Relaxed structures from a DFT study of these cases:
- (cyclopentadienyl)tris(dimethylamido)hafnium adsorbed on wurtzite CoO(0001) with 5.7 bridging OH per nm² (a model of cobalt's native oxide)
- the reaction O-H* + HfCp(NMe2)3 → O-Hf(C5H5)(NMe2)2* + HNMe2 (HfCp(NMe2)3 = (cyclopentadienyl)tris(dimethylamido)hafnium) on wurtzite CoO(0001) with 5.7 bridging OH per nm² (a model of cobalt's native oxide)
- the reaction HfCp(NMe2)3 → Hf(C5H5)(NMe2)2* + NMe2* (HfCp(NMe2)3 = (cyclopentadienyl)tris(dimethylamido)hafnium) on wurtzite CoO(0001) with 5.7 bridging OH per nm² (a model of cobalt's native oxide)
- the reaction O-H* + HfCp(NMe2)3 → O-Hf(NMe2)3* + CpH (HfCp(NMe2)3 = (cyclopentadienyl)tris(dimethylamido)hafnium) on wurtzite CoO(0001) with 5.7 bridging OH per nm² (a model of cobalt's native oxide)

They can include metastable forms and reference structures, such as a clean host or a free molecule. Learned potentials proposed many of the starting structures, and made any amorphous part.

A slab (C11Co48H39HfN3O56), relaxed in r2SCAN+rVV10 with the first 40 atoms held:
158
Lattice="12.7368 0 0 -6.3684 11.0304 0 0 0 30" pbc="T T F"
H 1.754 0.906 6.001
H 8.122 0.905 6.001
H 0.161 3.662 6
H 6.529 3.664 6.001
H -1.429 6.42 6.001
H 4.937 6.42 6.001
H -3.023 9.176 6.001
H 3.343 9.178 6.001
O 1.616 0.842 6.953
O 7.983 0.842 6.953
O 4.662 0.851 7.036
O 11.029 0.853 7.035
O 0.023 3.598 6.952
O 3.07 3.609 7.035
O 6.391 3.6 6.953
O 9.437 3.61 7.036
O -1.568 6.356 6.953
O 1.477 6.366 7.036
O 4.799 6.357 6.953
O 7.845 6.368 7.035
O -3.161 9.113 6.953
O -0.115 9.124 7.035
O 3.206 9.114 6.953
O 6.253 9.126 7.036
Co -0.131 1.685 7.573
Co 6.238 1.686 7.574
Co -1.722 4.443 7.574
Co 4.645 4.444 7.574
Co -3.314 7.199 7.574
Co 3.053 7.201 7.574
Co -4.906 9.958 7.574
Co 1.46 9.959 7.574
Co 3.228 1.888 7.74
Co 9.595 1.89 7.74
Co 1.635 4.645 7.739
Co 8.002 4.647 7.74
Co 0.044 7.403 7.741
Co 6.411 7.405 7.74
Co -1.55 10.16 7.74
Co 4.818 10.162 7.739
O -0.115 1.88 9.504
O 6.339 1.855 9.533
O 4.73 4.587 9.549
O -1.711 4.664 9.5
O 3.197 7.245 9.533
O -3.235 7.445 9.494
O -4.872 10.145 9.513
O 1.595 10.069 9.513
O 3.233 1.797 9.693
O 9.503 1.911 9.693
O 1.615 4.525 9.687
O 7.891 4.658 9.71
O 0.087 7.306 9.693
O 6.333 7.421 9.7
O -1.507 10.09 9.7
O 4.753 10.155 9.696
Co 1.506 0.975 10.085
Co -0.113 3.736 10.101
Co -1.646 6.511 10.104
Co 3.169 9.099 10.129
Co -3.239 9.285 10.123
Co 7.908 0.882 10.152
Co 11.087 0.977 10.342
Co 6.284 3.67 10.275
Co 4.791 6.389 10.309
Co 7.955 6.543 10.32
Co 4.833 0.903 10.377
Co 3.217 3.641 10.388
Co 9.501 3.762 10.355
Co 1.658 6.356 10.387
Co 0.075 9.146 10.367
Co 6.34 9.251 10.408
O 1.396 1.085 11.991
O -0.274 3.78 12.007
O -1.704 6.582 12.014
O 3.233 8.855 12.039
O -3.288 9.44 12.037
O 7.944 0.678 12.063
O 6.286 3.586 12.228
O 5.029 6.324 12.244
O 10.952 0.992 12.327
O 8.036 6.681 12.273
O 0.155 9.022 12.349
O 4.9 0.846 12.377
O 3.227 3.557 12.365
O 9.445 3.822 12.355
O 1.685 6.191 12.371
O 6.284 9.347 12.391
Co -0.174 1.96 12.726
Co 7.777 4.796 12.702
Co 3.136 1.659 12.808
Co 9.304 1.918 12.837
Co 1.45 4.264 12.845
Co -1.681 4.819 12.835
Co 3.355 7.096 12.84
Co -3.112 7.649 12.776
Co 1.792 9.937 12.819
Co -1.526 9.977 12.821
Co 4.543 10.117 12.823
Co -4.821 10.35 12.783
Co 6.533 1.783 12.888
Co 0.011 7.121 12.854
Co 4.79 4.587 13.159
Co 6.421 7.493 13.157
O 2.506 0.386 14.202
O 0.697 2.892 14.189
O -0.682 5.843 14.233
O -2.067 8.654 14.166
O 7.95 1.983 14.292
O 6.646 5.375 14.277
O 3.129 10.164 14.278
H 1.256 2.308 14.719
O 4.119 7.265 14.676
H -1.467 8.158 14.735
H -0.134 5.344 14.848
H -3.24 10.956 14.776
H 2.99 10.959 14.807
H 7.941 2.701 14.934
H 2.256 3.988 14.913
H 6.874 10.083 14.915
H 3.972 2.46 14.978
H 6.876 4.691 14.985
H 3.79 8.107 15.018
N 4.264 4.553 15.201
H 2.51 5.727 15.178
H 8.587 7.028 15.164
N 6.701 7.986 15.177
H 5.225 9.514 15.218
H -4.07 8.775 15.313
H 5.629 2.937 15.422
C 2.838 4.728 15.462
H 8.865 5.195 15.481
C 6.271 9.354 15.475
C 4.574 3.168 15.574
C 8.098 7.89 15.613
Hf 5.582 6.221 15.999
C 8.59 4.755 16.441
H 9.041 3.75 16.472
H 2.592 4.566 16.522
H 6.405 9.608 16.534
H 4.328 2.957 16.626
N 7.142 4.684 16.628
H 8.194 7.802 16.708
H 4.165 8.943 17.149
H 9.094 5.34 17.229
H 2.635 6.771 17.232
H 7.243 2.713 17.396
C 3.643 6.841 17.606
C 4.45 7.987 17.56
C 6.919 3.723 17.696
H 5.871 3.653 17.976
C 5.704 7.663 18.127
C 4.392 5.796 18.195
H 6.544 8.33 18.247
H 4.037 4.794 18.385
C 5.662 6.318 18.537
H 7.491 3.969 18.606
H 6.462 5.787 19.023

A slab (C11Co48H39HfN3O56), relaxed in r2SCAN+rVV10 with the first 40 atoms held:
158
Lattice="12.7368 0 0 -6.3684 11.0304 0 0 0 30" pbc="T T F"
H 1.754 0.906 6.001
H 8.122 0.905 6.001
H 0.161 3.662 6
H 6.529 3.664 6.001
H -1.429 6.42 6.001
H 4.937 6.42 6.001
H -3.023 9.176 6.001
H 3.343 9.178 6.001
O 1.616 0.842 6.953
O 7.983 0.842 6.953
O 4.662 0.851 7.036
O 11.029 0.853 7.035
O 0.023 3.598 6.952
O 3.07 3.609 7.035
O 6.391 3.6 6.953
O 9.437 3.61 7.036
O -1.568 6.356 6.953
O 1.477 6.366 7.036
O 4.799 6.357 6.953
O 7.845 6.368 7.035
O -3.161 9.113 6.953
O -0.115 9.124 7.035
O 3.206 9.114 6.953
O 6.253 9.126 7.036
Co -0.131 1.685 7.573
Co 6.238 1.686 7.574
Co -1.722 4.443 7.574
Co 4.645 4.444 7.574
Co -3.314 7.199 7.574
Co 3.053 7.201 7.574
Co -4.906 9.958 7.574
Co 1.46 9.959 7.574
Co 3.228 1.888 7.74
Co 9.595 1.89 7.74
Co 1.635 4.645 7.739
Co 8.002 4.647 7.74
Co 0.044 7.403 7.741
Co 6.411 7.405 7.74
Co -1.55 10.16 7.74
Co 4.818 10.162 7.739
O 6.336 1.779 9.515
O -0.038 1.856 9.539
O 4.762 4.548 9.507
O -1.665 4.638 9.519
O 3.145 7.288 9.515
O -3.254 7.41 9.51
O 1.556 10.056 9.511
O -4.874 10.187 9.523
O 3.241 1.809 9.709
O 9.537 1.917 9.696
O 1.641 4.556 9.703
O 7.966 4.672 9.701
O 0.057 7.302 9.707
O 6.362 7.427 9.691
O -1.537 10.08 9.7
O 4.726 10.181 9.682
Co 7.944 0.871 10.132
Co 6.364 3.63 10.116
Co -0.066 3.718 10.125
Co 4.76 6.397 10.119
Co -1.662 6.488 10.141
Co 3.149 9.134 10.146
Co -3.263 9.265 10.105
Co 1.564 0.971 10.244
Co 4.816 0.884 10.411
Co 11.116 0.989 10.369
Co 3.243 3.647 10.387
Co 9.541 3.753 10.406
Co 1.641 6.386 10.414
Co 7.948 6.522 10.38
Co 0.042 9.146 10.383
Co 6.314 9.281 10.355
O 8.017 0.67 12.031
O 6.451 3.453 12.02
O 4.84 6.231 12.02
O 3.199 8.933 12.035
O -3.34 9.355 12.02
O -0.138 3.802 12.066
O -1.754 6.571 12.062
O 1.633 1.075 12.198
O 11.071 1.034 12.344
O 6.224 9.325 12.329
O 4.869 0.782 12.403
O 3.306 3.631 12.371
O 9.524 3.799 12.403
O 1.698 6.286 12.425
O 7.902 6.592 12.369
O 0.076 9.041 12.38
Co -0.014 1.981 12.692
Co 6.548 1.701 12.816
Co 5 4.498 12.815
Co 7.815 4.668 12.847
Co -3.229 7.58 12.821
Co -4.88 10.25 12.785
Co 9.374 1.863 12.913
Co 1.58 4.374 12.853
Co -1.614 4.799 12.854
Co -0.021 7.152 12.876
Co 3.37 7.215 12.877
Co 6.182 7.433 12.866
Co -1.63 9.918 12.851
Co 1.724 9.961 12.86
Co 4.527 10.148 12.969
Co 3.288 1.775 13.095
O 7.905 2.037 14.223
O 6.401 4.831 14.217
H 12.519 0.249 14.269
O 0.977 2.848 14.318
O -0.67 5.88 14.257
O 4.767 7.512 14.263
O -2.309 8.642 14.25
O 3.053 10.176 14.256
O -4.35 10.552 14.649
H 7.789 2.786 14.819
H 0.281 3.267 14.844
H 6.271 5.602 14.782
H -3.634 9.919 14.835
H -1.737 8.167 14.862
H 4.657 8.244 14.884
H -0.151 5.573 15.007
H 3.053 10.825 14.976
H 5.604 1.378 15.113
N 3.539 1.913 15.117
H 10.927 2.305 15.113
H 3.133 3.994 15.144
H 4.479 0.018 15.312
C 12.115 0.394 15.271
H 4.85 3.582 15.285
C 4.653 1.064 15.569
C 11.122 1.367 15.625
C 3.838 3.28 15.575
Hf 1.581 1.223 15.935
H 1.416 4.534 16.176
H 6.249 9.457 16.221
C 5.66 10.364 16.235
H 4.78 1.123 16.656
H 3.773 3.358 16.67
H -4.285 9.26 16.737
C 10.493 0.931 16.784
H -0.18 4.536 16.985
C 0.868 4.186 17.056
N 0.941 2.751 17.202
C 4.687 10.713 17.161
H 9.742 1.477 17.338
N 2.388 0.173 17.503
H -2.741 9.487 17.582
C -3.809 9.766 17.575
H 1.301 4.706 17.924
H 4.418 10.144 18.04
C 0.265 2.384 18.438
H -0.788 2.701 18.419
H -4.249 9.362 18.499
H 0.275 1.304 18.583
H 2.917 1.864 18.635
C 2.984 0.777 18.679
H 4.046 0.501 18.774
H 0.739 2.858 19.311
H 2.488 0.44 19.602

A slab (C11Co48H39HfN3O56), relaxed in r2SCAN+rVV10 with the first 40 atoms held:
158
Lattice="12.7368 0 0 -6.3684 11.0304 0 0 0 30" pbc="T T F"
H 1.754 0.906 6.001
H 8.122 0.905 6.001
H 0.161 3.662 6
H 6.529 3.664 6.001
H -1.429 6.42 6.001
H 4.937 6.42 6.001
H -3.023 9.176 6.001
H 3.343 9.178 6.001
O 1.616 0.842 6.953
O 7.983 0.842 6.953
O 4.662 0.851 7.036
O 11.029 0.853 7.035
O 0.023 3.598 6.952
O 3.07 3.609 7.035
O 6.391 3.6 6.953
O 9.437 3.61 7.036
O -1.568 6.356 6.953
O 1.477 6.366 7.036
O 4.799 6.357 6.953
O 7.845 6.368 7.035
O -3.161 9.113 6.953
O -0.115 9.124 7.035
O 3.206 9.114 6.953
O 6.253 9.126 7.036
Co -0.131 1.685 7.573
Co 6.238 1.686 7.574
Co -1.722 4.443 7.574
Co 4.645 4.444 7.574
Co -3.314 7.199 7.574
Co 3.053 7.201 7.574
Co -4.906 9.958 7.574
Co 1.46 9.959 7.574
Co 3.228 1.888 7.74
Co 9.595 1.89 7.74
Co 1.635 4.645 7.739
Co 8.002 4.647 7.74
Co 0.044 7.403 7.741
Co 6.411 7.405 7.74
Co -1.55 10.16 7.74
Co 4.818 10.162 7.739
O -0.051 1.838 9.514
O 6.356 1.788 9.526
O -1.645 4.6 9.505
O 4.735 4.586 9.517
O -3.265 7.338 9.521
O 3.134 7.351 9.526
O -4.812 10.122 9.511
O 1.568 10.057 9.528
O 3.229 1.852 9.699
O 9.531 1.866 9.711
O 1.63 4.622 9.697
O 7.944 4.646 9.693
O 0.028 7.346 9.694
O 6.368 7.385 9.708
O -1.572 10.124 9.691
O 4.807 10.166 9.694
Co 1.566 0.94 10.13
Co 6.33 3.647 10.117
Co -0.029 3.696 10.105
Co -1.641 6.449 10.119
Co -3.219 9.189 10.126
Co 7.928 0.851 10.193
Co 4.722 6.429 10.158
Co 3.187 9.184 10.17
Co 9.535 3.733 10.348
Co 4.802 0.922 10.406
Co 11.14 0.969 10.383
Co 3.2 3.69 10.396
Co 1.61 6.454 10.431
Co 7.941 6.466 10.428
Co -0.002 9.185 10.38
Co 6.383 9.238 10.37
O 1.532 0.876 12.05
O 6.346 3.493 12.031
O -0.072 3.638 12.017
O -1.676 6.38 12.034
O -3.217 9.106 12.045
O 7.991 0.65 12.148
O 4.723 6.321 12.084
O 3.366 9.129 12.09
O 9.475 3.798 12.321
O -0.032 9.138 12.336
O 4.788 0.881 12.379
O 11.068 1.019 12.379
O 3.175 3.65 12.366
O 1.609 6.439 12.4
O 7.879 6.449 12.434
O 6.38 9.236 12.352
Co -1.575 4.612 12.742
Co -4.688 10.128 12.745
Co 6.469 1.716 12.753
Co 0.036 1.883 12.752
Co 9.377 1.906 12.771
Co 4.851 4.502 12.751
Co -3.167 7.344 12.783
Co 1.722 9.867 12.782
Co 6.193 7.376 12.868
Co 3.06 1.764 13.035
Co 1.453 4.52 13.012
Co 7.732 4.538 13.045
Co -0.142 7.25 13.008
Co 3.273 7.342 12.955
Co -1.708 10.017 13.035
Co 4.731 10.153 13
O 7.84 2.563 14.056
O 1.4 2.65 14.089
O -0.218 5.359 14.064
O -1.77 8.122 14.111
O -3.33 10.91 14.096
O 6.086 5.066 14.273
O 2.199 8.744 14.408
O 4.794 7.56 14.484
H 0.287 0.016 14.658
H 5.036 6.641 14.718
H 2.699 5.578 14.827
H 1.378 8.445 14.822
H 11.158 1.368 14.95
H 7.881 2.357 14.994
H 1.285 2.655 15.043
H 6.113 4.42 14.987
H -0.258 5.279 15.02
N 4.704 10.273 15.022
H -3.477 10.858 15.043
H 9.526 0.678 15.075
H -1.901 8.086 15.062
H 6.596 9.324 15.13
C 6.144 10.302 15.305
C 10.559 0.56 15.406
H 1.347 10.707 15.394
C 2.686 5.97 15.837
H 0.66 6.887 16.015
Hf 3.638 8.475 16.173
H 6.358 10.6 16.336
H 10.574 0.709 16.493
C 1.614 6.64 16.462
C 1.332 10.725 16.486
H 4.696 5.395 16.599
H 7.81 0.75 16.805
C 3.749 5.884 16.765
H 6.229 7.031 16.778
H 0.32 10.418 16.809
N 2.349 9.881 17.056
H 7.277 8.282 17.443
N 5.218 8.733 17.509
C 6.301 7.78 17.569
C 2.008 6.951 17.78
C 3.32 6.489 17.968
H 6.457 10.202 18.395
H 4.73 10.59 18.363
H 6.345 7.247 18.535
H 1.408 7.472 18.508
C 5.443 9.774 18.48
C 2.236 9.958 18.499
H 1.216 9.707 18.839
H 3.907 6.592 18.867
H 2.447 10.975 18.869
H 2.927 9.278 18.997
H 5.359 9.4 19.516

A slab (C11Co48H39HfN3O56), relaxed in r2SCAN+rVV10 with the first 40 atoms held:
158
Lattice="12.7368 0 0 -6.3684 11.0304 0 0 0 30" pbc="T T F"
H 1.754 0.906 6.001
H 8.122 0.905 6.001
H 0.161 3.662 6
H 6.529 3.664 6.001
H -1.429 6.42 6.001
H 4.937 6.42 6.001
H -3.023 9.176 6.001
H 3.343 9.178 6.001
O 1.616 0.842 6.953
O 7.983 0.842 6.953
O 4.662 0.851 7.036
O 11.029 0.853 7.035
O 0.023 3.598 6.952
O 3.07 3.609 7.035
O 6.391 3.6 6.953
O 9.437 3.61 7.036
O -1.568 6.356 6.953
O 1.477 6.366 7.036
O 4.799 6.357 6.953
O 7.845 6.368 7.035
O -3.161 9.113 6.953
O -0.115 9.124 7.035
O 3.206 9.114 6.953
O 6.253 9.126 7.036
Co -0.131 1.685 7.573
Co 6.238 1.686 7.574
Co -1.722 4.443 7.574
Co 4.645 4.444 7.574
Co -3.314 7.199 7.574
Co 3.053 7.201 7.574
Co -4.906 9.958 7.574
Co 1.46 9.959 7.574
Co 3.228 1.888 7.74
Co 9.595 1.89 7.74
Co 1.635 4.645 7.739
Co 8.002 4.647 7.74
Co 0.044 7.403 7.741
Co 6.411 7.405 7.74
Co -1.55 10.16 7.74
Co 4.818 10.162 7.739
O 6.355 1.79 9.509
O -0.091 1.907 9.516
O 4.748 4.537 9.518
O -1.659 4.645 9.521
O 3.165 7.287 9.515
O -3.268 7.412 9.511
O 1.579 10.057 9.509
O -4.857 10.18 9.512
O 3.243 1.8 9.703
O 9.54 1.928 9.701
O 1.643 4.542 9.707
O 7.956 4.679 9.703
O 0.071 7.304 9.702
O 6.361 7.434 9.702
O -1.533 10.06 9.697
O 4.763 10.19 9.697
Co 7.954 0.873 10.13
Co 1.511 0.998 10.129
Co 6.36 3.638 10.131
Co 4.771 6.384 10.142
Co -1.66 6.5 10.121
Co 3.176 9.135 10.127
Co -3.26 9.258 10.131
Co -0.07 3.74 10.187
Co 4.836 0.872 10.364
Co 11.12 1.007 10.383
Co 3.232 3.637 10.404
Co 9.54 3.772 10.403
Co 1.652 6.376 10.405
Co 7.945 6.524 10.398
Co 0.061 9.146 10.377
Co 6.351 9.284 10.383
O 8.036 0.674 12.029
O 1.43 1.118 12.047
O 6.444 3.439 12.033
O 4.867 6.193 12.045
O -1.756 6.605 12.032
O 3.262 8.949 12.029
O -3.349 9.363 12.046
O -0.134 3.826 12.118
O 4.917 0.764 12.357
O 11.069 1.061 12.377
O 3.294 3.532 12.408
O 9.507 3.843 12.4
O 1.735 6.273 12.394
O 7.906 6.586 12.397
O 0.134 9.067 12.369
O 6.312 9.36 12.377
Co 3.206 1.625 12.804
Co 6.559 1.69 12.837
Co 0.006 7.17 12.826
Co -3.217 7.585 12.844
Co -4.818 10.357 12.816
Co 9.354 1.916 12.872
Co -0.067 2.044 12.871
Co 4.971 4.441 12.857
Co 7.782 4.667 12.881
Co -1.614 4.846 12.869
Co 3.389 7.21 12.852
Co 6.198 7.442 12.864
Co -1.597 9.901 12.857
Co 1.796 9.962 12.851
Co 4.59 10.182 12.868
Co 1.574 4.377 12.976
O 2.558 0.357 14.199
O 7.904 1.985 14.247
O -0.593 5.914 14.193
O 4.781 7.577 14.242
O -2.231 8.622 14.229
O 6.351 4.741 14.267
O 3.169 10.257 14.263
O 0.981 2.924 14.401
H 3.225 5.507 14.545
H 1.635 2.24 14.621
H 10.569 2.204 14.726
H 7.779 2.734 14.841
H 0.07 5.546 14.804
H 6.227 5.501 14.847
H -1.639 8.127 14.808
H 4.638 8.342 14.811
H -3.243 10.896 14.805
H 3.028 11.013 14.844
H 9.914 4.519 15.18
H 1.648 7.256 15.226
H 3.243 3.964 15.42
C 3.05 5.031 15.535
C 10.875 2.147 15.795
H 11.63 1.362 15.859
N 1.719 5.3 16.037
H 0.988 0.52 16.205
H 3.268 1.901 16.239
C -2.439 4.394 16.211
H 3.831 5.456 16.184
C 1.56 6.734 16.197
H 9.976 1.817 16.344
N -1.376 3.415 16.26
H -2.092 5.368 16.551
H 0.585 6.967 16.626
Hf 0.594 3.694 16.828
H 9.437 4.088 16.83
H 2.34 7.164 16.843
C 1.29 1.206 16.982
C 2.495 1.944 16.993
C 0.576 1.523 18.161
C 2.529 2.716 18.177
N -0.045 4.96 18.333
H -0.393 1.137 18.443
H 3.316 3.395 18.472
H 1.856 5.841 18.573
H -1.919 4.058 18.659
C 1.345 2.45 18.901
C 0.907 5.74 19.098
C -1.217 4.728 19.152
H 0.528 6.752 19.31
H -1.741 5.668 19.383
H 1.067 2.89 19.846
H -0.947 4.274 20.121
H 1.117 5.272 20.076

A slab (C11Co48H39HfN3O56), relaxed in r2SCAN+rVV10 with the first 40 atoms held:
158
Lattice="12.7368 0 0 -6.3684 11.0304 0 0 0 30" pbc="T T F"
H 1.754 0.906 6.001
H 8.122 0.905 6.001
H 0.161 3.662 6
H 6.529 3.664 6.001
H -1.429 6.42 6.001
H 4.937 6.42 6.001
H -3.023 9.176 6.001
H 3.343 9.178 6.001
O 1.616 0.842 6.953
O 7.983 0.842 6.953
O 4.662 0.851 7.036
O 11.029 0.853 7.035
O 0.023 3.598 6.952
O 3.07 3.609 7.035
O 6.391 3.6 6.953
O 9.437 3.61 7.036
O -1.568 6.356 6.953
O 1.477 6.366 7.036
O 4.799 6.357 6.953
O 7.845 6.368 7.035
O -3.161 9.113 6.953
O -0.115 9.124 7.035
O 3.206 9.114 6.953
O 6.253 9.126 7.036
Co -0.131 1.685 7.573
Co 6.238 1.686 7.574
Co -1.722 4.443 7.574
Co 4.645 4.444 7.574
Co -3.314 7.199 7.574
Co 3.053 7.201 7.574
Co -4.906 9.958 7.574
Co 1.46 9.959 7.574
Co 3.228 1.888 7.74
Co 9.595 1.89 7.74
Co 1.635 4.645 7.739
Co 8.002 4.647 7.74
Co 0.044 7.403 7.741
Co 6.411 7.405 7.74
Co -1.55 10.16 7.74
Co 4.818 10.162 7.739
O 6.34 1.787 9.507
O -0.089 1.896 9.533
O 4.767 4.532 9.509
O -1.622 4.612 9.537
O 3.187 7.291 9.504
O -3.256 7.401 9.508
O 1.576 10.054 9.505
O -4.869 10.202 9.521
O 3.198 1.771 9.705
O 9.533 1.923 9.7
O 1.623 4.533 9.716
O 7.979 4.675 9.703
O 0.05 7.308 9.69
O 6.374 7.436 9.703
O -1.54 10.063 9.691
O 4.769 10.19 9.692
Co 7.945 0.872 10.119
Co 6.381 3.634 10.119
Co 4.787 6.38 10.127
Co -1.66 6.471 10.125
Co 3.18 9.143 10.11
Co -3.272 9.257 10.101
Co 1.478 0.995 10.24
Co -0.063 3.698 10.279
Co 1.649 6.394 10.341
Co 4.811 0.876 10.356
Co 11.116 1.004 10.395
Co 3.236 3.618 10.356
Co 9.559 3.764 10.416
Co 7.956 6.52 10.398
Co 0.052 9.148 10.363
Co 6.352 9.286 10.388
O 8.006 0.645 12.017
O 6.497 3.43 12.019
O 4.883 6.171 12.028
O -1.75 6.563 12.036
O 3.265 8.942 12.006
O -3.36 9.337 12.012
O 1.385 1.161 12.177
O -0.077 3.75 12.241
O 4.896 0.77 12.34
O 3.369 3.508 12.339
O 1.721 6.347 12.323
O 0.115 9.058 12.348
O 11.038 1.044 12.371
O 9.542 3.841 12.416
O 7.909 6.577 12.395
O 6.305 9.353 12.387
Co 6.539 1.674 12.824
Co 9.324 1.899 12.824
Co 5.019 4.422 12.823
Co 1.664 4.458 12.798
Co -0.006 7.171 12.837
Co 3.407 7.202 12.81
Co -3.208 7.573 12.827
Co -1.609 9.904 12.811
Co 1.782 9.931 12.83
Co -4.814 10.345 12.813
Co 3.188 1.621 12.879
Co 7.815 4.66 12.88
Co -1.563 4.831 12.911
Co 6.201 7.433 12.857
Co 4.571 10.173 12.863
Co -0.111 2.009 13.136
O 2.688 0.202 14.189
O 7.881 1.972 14.231
O -0.638 5.983 14.249
O 4.777 7.5 14.238
O -2.233 8.63 14.212
O 6.365 4.726 14.264
O 3.131 10.148 14.266
O 1.826 3.67 14.606
H -3.069 10.629 14.634
H 10.343 1.61 14.729
H 2.779 3.547 14.694
H 7.739 2.734 14.806
H 6.219 5.503 14.816
H -1.63 8.116 14.762
H 4.621 8.265 14.804
H 2.532 5.815 14.909
H 2.982 10.865 14.89
H 10.675 3.337 14.989
H -0.061 5.777 15.026
H 5.553 11 15.078
N -0.373 2.056 15.17
C 10.933 2.325 15.32
H 0.854 0.365 15.535
H 1.867 7.359 15.463
C -0.182 0.676 15.648
C 2.184 6.353 15.789
H 4.123 3.322 16.341
H 2.795 0.995 16.363
H 10.596 2.218 16.357
H -1.62 5.288 16.367
H 3.053 6.504 16.449
Hf 0.907 3.539 16.541
N 1.103 5.65 16.46
H 12.249 0.568 16.701
C 3.355 3.031 17.048
C 2.667 1.797 17.072
H 9.897 4.209 17.062
H 0.246 7.428 17.233
C -1.886 4.724 17.262
C 0.702 6.49 17.584
N -0.843 3.79 17.654
C 2.873 3.83 18.107
H -2.091 5.448 18.065
C 1.759 1.831 18.155
H -0.001 5.979 18.233
H 1.576 6.776 18.191
H 3.187 4.837 18.339
H 1.1 1.028 18.449
H 10.466 2.604 18.666
C -1.3 3.097 18.842
C 1.887 3.09 18.794
H -0.602 2.33 19.167
H 1.326 3.434 19.648
H -1.458 3.795 19.681

A slab (C11Co48H39HfN3O56), relaxed in r2SCAN+rVV10 with the first 40 atoms held:
158
Lattice="12.7368 0 0 -6.3684 11.0304 0 0 0 30" pbc="T T F"
H 1.754 0.906 6.001
H 8.122 0.905 6.001
H 0.161 3.662 6
H 6.529 3.664 6.001
H -1.429 6.42 6.001
H 4.937 6.42 6.001
H -3.023 9.176 6.001
H 3.343 9.178 6.001
O 1.616 0.842 6.953
O 7.983 0.842 6.953
O 4.662 0.851 7.036
O 11.029 0.853 7.035
O 0.023 3.598 6.952
O 3.07 3.609 7.035
O 6.391 3.6 6.953
O 9.437 3.61 7.036
O -1.568 6.356 6.953
O 1.477 6.366 7.036
O 4.799 6.357 6.953
O 7.845 6.368 7.035
O -3.161 9.113 6.953
O -0.115 9.124 7.035
O 3.206 9.114 6.953
O 6.253 9.126 7.036
Co -0.131 1.685 7.573
Co 6.238 1.686 7.574
Co -1.722 4.443 7.574
Co 4.645 4.444 7.574
Co -3.314 7.199 7.574
Co 3.053 7.201 7.574
Co -4.906 9.958 7.574
Co 1.46 9.959 7.574
Co 3.228 1.888 7.74
Co 9.595 1.89 7.74
Co 1.635 4.645 7.739
Co 8.002 4.647 7.74
Co 0.044 7.403 7.741
Co 6.411 7.405 7.74
Co -1.55 10.16 7.74
Co 4.818 10.162 7.739
O 6.348 1.784 9.52
O -0.074 1.901 9.511
O 4.763 4.53 9.515
O -1.682 4.655 9.514
O 3.16 7.3 9.511
O -3.269 7.411 9.515
O 1.573 10.045 9.512
O -4.852 10.177 9.512
O 3.255 1.787 9.701
O 9.549 1.927 9.702
O 1.648 4.554 9.699
O 7.945 4.674 9.706
O 0.06 7.31 9.704
O 6.368 7.443 9.697
O -1.528 10.067 9.704
O 4.759 10.195 9.7
Co 7.959 0.868 10.106
Co 1.526 0.993 10.142
Co -0.078 3.748 10.138
Co 4.772 6.39 10.092
Co -1.666 6.502 10.14
Co 3.176 9.142 10.143
Co -3.254 9.259 10.137
Co 6.364 3.623 10.157
Co 4.833 0.869 10.409
Co 11.136 1.013 10.388
Co 3.231 3.625 10.381
Co 9.531 3.773 10.408
Co 1.645 6.389 10.391
Co 7.944 6.52 10.399
Co 0.055 9.146 10.4
Co 6.353 9.294 10.379
O 8.068 0.643 12.005
O 4.878 6.221 11.994
O 3.278 8.932 12.046
O 1.452 1.095 12.055
O 6.459 3.44 12.077
O -0.166 3.844 12.052
O -1.745 6.598 12.054
O -3.337 9.36 12.053
O 4.929 0.778 12.405
O 11.118 1.069 12.385
O 3.29 3.541 12.369
O 9.476 3.831 12.405
O 1.732 6.301 12.388
O 7.892 6.583 12.392
O 0.126 9.05 12.398
O 6.307 9.369 12.378
Co 6.629 1.655 12.838
Co 9.398 1.893 12.835
Co 4.952 4.467 12.764
Co 3.403 7.184 12.844
Co 6.203 7.463 12.818
Co -3.221 7.582 12.847
Co -4.809 10.342 12.847
Co 3.176 1.633 12.925
Co -0.015 2.077 12.865
Co 1.576 4.405 12.874
Co 7.753 4.666 12.938
Co -1.637 4.819 12.858
Co -0.005 7.149 12.873
Co -1.604 9.913 12.896
Co 1.798 9.94 12.851
Co 4.593 10.193 12.875
O 2.505 0.328 14.247
O 8.018 1.973 14.247
H 4.968 2.512 14.19
O -0.617 5.848 14.236
O -2.232 8.601 14.245
O 0.945 3.137 14.252
O 6.176 4.862 14.342
O 4.806 7.445 14.258
O 3.169 10.262 14.26
H 9.443 5.545 14.567
H 5.91 5.749 14.644
H 8.104 2.826 14.743
H 9.393 0.013 14.809
H -0.036 5.343 14.816
H -1.65 8.101 14.829
H 1.543 2.699 14.87
H 4.683 8.17 14.88
H -3.307 10.935 14.909
C 4.688 2.567 15.234
H 7.938 6.199 15.275
H 3.532 4.467 15.355
C 8.798 5.559 15.475
H 10.434 3.638 15.648
C 3.942 3.597 15.85
N 8.419 4.226 15.903
H 5.663 0.744 16.058
C 5.07 1.632 16.224
H -3.32 6.064 16.233
C 9.625 3.575 16.398
H 9.456 2.522 16.61
Hf 6.425 3.815 16.61
H 3.969 6.014 16.988
H 7.821 1.221 17.06
C 3.857 3.287 17.226
H 4.975 7.441 17.24
H 10 4.05 17.318
N 5.982 5.606 17.446
C 4.543 2.081 17.452
C 4.789 6.412 17.581
H 7.346 7.222 17.635
H 3.369 3.885 17.981
C 7.7 1.504 18.112
H 7.99 5.635 18.111
C 7.098 6.265 18.115
N 7.253 2.869 18.247
H 4.69 1.609 18.412
H 6.988 0.787 18.561
H 8.672 1.34 18.604
H 4.463 6.477 18.63
H 6.849 6.48 19.164
C 7.046 3.196 19.636
H 6.671 4.213 19.749
H 6.312 2.519 20.111
H 7.976 3.109 20.219
